First-principles data

Compound, Space group, System, Functional, Remark, Result
Mn8N, Fm-3m, "(111) surface plane, d_slab = 12.4 Å", GGA-PBEsol, doubtful, work function 5.2 eV
Ta2Pt9Ag, P4/mmm, -, HSE06, -, density of states within about 0.4 eV of the Fermi level 0.316 states/eV per atom
RhIn4, P4/mmm, -, r²SCAN, -, lattice constant a 4.518 Å; lattice constant c 5.945 Å; density 7.693 g/cm³; mean distance to the nearest neighbour 2.730 Å; shortest distance between two atoms 2.730 Å
Ti6VMoC4, R3m, "neutral Ti vacancy (site 1 of 2), 24-atom cell, from the pure elements", r2SCAN-L, doubtful: it includes the strain energy of another functional's geometry, formation energy 3.9 eV
MnRh, Pm-3m, "Au incorporated on the Rh sublattice, 1/16 substitution", SOGGA, -, density of states within about 0.4 eV of the Fermi level 0.752 states/eV per atom; spin polarisation near the Fermi level 61.86 %; net spin moment of the cell 66.4 μB; largest spin moment on one atom 3.489 μB
Y6In2NO, Fm-3m, -, r²SCAN, -, density of states within about 0.4 eV of the Fermi level 0.478 states/eV per atom
Ni2B, Fm-3m, -, HSE06, -, density of states within about 0.4 eV of the Fermi level 0.266 states/eV per atom
HfSeTe, -, atomically thin sheet, HSE12s, doubtful, electron affinity 4.8 eV
hcp Ru, P63/mmc, "Fe substitutional, 1/36 substitution", HSE06, -, density of states within about 0.4 eV of the Fermi level 0.597 states/eV per atom; spin polarisation near the Fermi level -0.10 %; net spin moment of the cell 2.024 μB; largest spin moment on one atom 3.441 μB
PbCd3Se4, Pm, -, GGA-PBEsol, -, calculated widest gap near the Fermi level 0.625 eV; calculated gap between filled and empty levels 0.625 eV
Mg3Gd2Ni2, Cmmm, -, PET-OMat-S (machine-learned potential), -, bulk modulus 50 GPa
Hf2Zr2VSe10, C2/m, "atomically thin sheet, number of layers: 2", r2SCAN+D3(BJ), -, mean distance to the nearest neighbour 2.613 Å; height between the outermost atoms 9.420 Å; mean spacing of the layers 6.150 Å